Computed values

Calculations on a N monovacancy in aluminum nitride (charge -2, spin 1/2, about Cs symmetry, nucleus: Al with 4 N at 1.86 to 1.90 Å, 5.24 Å from the atom with the most spin, mean of 2 alike) with HSE06 (remark: the isotropic part lacks core polarization) yield a principal ²⁷Al hyperfine value (smallest in size) of 26.9 MHz, a principal ²⁷Al hyperfine value (middle in size) of 27.2 MHz and a principal ²⁷Al hyperfine value (largest in size) of 32.1 MHz. With HSE06, we obtain for a vacancy of Al next to a vacancy of O in θ-Al2O3 (C2/m) (charge +2, spin 3/2, on the Al site with 4 O at a mean 1.77 Å and the O site with 3 Al at a mean 1.83 Å, about Cs symmetry, nucleus: Al with 4 O at 1.76 to 1.79 Å, 5.98 Å from the atom with the most spin, mean of 2 alike) (remark: the ground state is unsure; the isotropic part lacks core polarization) a principal ²⁷Al hyperfine value (smallest in size) of -4.01 MHz, a principal ²⁷Al hyperfine value (middle in size) of -4.92 MHz and a principal ²⁷Al hyperfine value (largest in size) of -5.14 MHz.